Calculated properties

1. Co8Ir (I4/mmm): r2SCAN+DMFT at 600 K with a fixed double counting, paramagnetic, with an assumed rate for phonons (remark: with mostly assumed scattering) DMFT resistivity at 600 K 27 uOhm cm
2. BeGa2O4 (I-4): r2SCAN K0 127 GPa
3. VWTc2 (Fm-3m): PBEsol K0 303 GPa
4. OsPt7BeSi3 (R3m, rhombohedral): r2SCAN shear modulus of elasticity 75 GPa, Young's modulus of elasticity 202 GPa